Computed values

* ordered Al0.5Ga0.5Cl3, point defect Zn_Ga in a sheet, 1 of 4 replaced: DFT-PBEsol ΔE_sub 2.1 eV
* Ag, (11-20) film, about 7 Å thick, with In for the outermost Ag: DFT-PBEsol (remark: doubtful: the k-mesh, or the interpolation on it, may be too coarse) D(E) averaged from about 0.2 eV below to about 0.2 eV above E_F 0.361 states/eV per atom
* NbMo3S7Se [P3m1], neutral S vacancy (site 3 of 7), 36-atom cell, from the pure elements: MACE-MPA-0 (machine-learned potential) (remark: doubtful: it includes the strain energy of another functional's geometry) formation enthalpy 2.4 eV
* TiTaSi4 [C2/m], (110) surface, 10.3 Å film: DFT-r2SCAN D(E) averaged from about 0.2 eV below to about 0.2 eV above E_F 0.435 states/eV per atom
* rock-salt TiN [Fm-3m]: DFT-PBEsol D(E) averaged from about 0.2 eV below to about 0.2 eV above E_F 0.424 states/eV per atom, Fermi velocity averaged over the Fermi surface 7.021 10⁵ m/s
* (0001)-oriented rhombohedral In2S3 surface [R-3c], d_slab = 5.9 Å: PBE0@PBE ionization energy 6.9 eV
* (100)-oriented monoclinic ordered Sc0.6Al0.4N surface [C2/m], d_slab = 13.2 Å: DFT-PBEsol specific surface energy 3.1 J/m2
* monoclinic As8Ge3K4Na4Si [C2]: DFT (LDA) (remark: doubtful: it includes the strain energy of another functional's geometry) E_f -0.3 eV per atom
* monoclinic AlGa3Li4O8 [C2]: DFT-PBE E_f -2.2 eV per atom
* 1T-Se2Sn, point defect Ge_Sn, 1 of 9 replaced: PBEsol+D3(BJ) calculated HOMO-LUMO energy gap ΔE_HL 0.018 eV
* (110)-oriented tetragonal ordered Sc0.8In0.2N surface [I4/mmm], d_slab = 9.1 Å: DFT-r2SCAN specific surface energy 1.2 J/m2
* stishovite (O2Si) [P4_2/mnm], (001) slab, d_slab = 4.0 Å: SevenNet-l3i5+D3(BJ) (machine-learned potential) specific surface energy 3.2 J/m2; vs expt.: O2Si (phase not stated): mean surface energy 0.287 J/m²
* trigonal Ga2In2SSe3 [P3m1], point defect Br_S, 1 of 4 replaced: revPBE+D3 (remark: doubtful: it includes the strain energy of another functional's geometry) ΔE_sub 0.7 eV
* RhCo3Ni4Al8 [P4/mmm], Cd substituting for Al (site 1 of 4), 6.25% Cd: DFT-PBEsol D(E) averaged from about 0.4 eV below to about 0.4 eV above E_F 0.500 states/eV per atom
* monoclinic Al2GaInO6 [Cm], neutral point defect O_i, 30-atom supercell, elemental reference states: DFT-PBEsol formation enthalpy 1.9 eV
* monoclinic Gd3LaO6 [Pm], neutral point defect V_O (site 3 of 6), 30 atoms per supercell: PBEsol0 calculated largest spacing between adjacent energy levels near the Fermi level 3.559 eV, calculated HOMO-LUMO energy gap ΔE_HL 1.859 eV, net magnetic moment of the simulation cell (spin only) 63 Bohr magnetons, largest single-site spin moment (m_max) 6.869 Bohr magnetons